1. α-cristobalite SiO2(101) with 4.9 single silanols per nm², C atom (bonded to 2 H, C and Al; C-C 1.54 Å, C-Al 1.95 Å) of intact adsorbed AlEt2Cl, coverage 0.61 per nm²: r2SCAN ΔSCF on r2SCAN+rVV10 geometries (remark: not checked against measurements) core-level C 1s binding-energy shift (relative to C bonded to 2 H, C and Al in gaseous AlEt2Cl) -1.13 eV, initial-state part of the C 1s shift (relative to C bonded to 2 H, C and Al in gaseous AlEt2Cl) -0.62 eV, final-state (screening) part of the C 1s shift (relative to C bonded to 2 H, C and Al in gaseous AlEt2Cl) -0.51 eV
2. fluorinated m-HfO2(001) with 7.6 bridging F/nm², C atom (bonded to 3 H and C; one of 2 alike) of intact adsorbed iPrOH, surface concentration Γ = 0.95 nm⁻²: PBEsol ΔSCF on r2SCAN+rVV10 geometries (remark: not checked against measurements; one of several forms of this termination; the surface is metastable, as it has a lower form) C 1s core-level shift (CLS) relative to C bonded to 3 H and C in gas-phase iPrOH, averaged over 2 such atoms -0.17 eV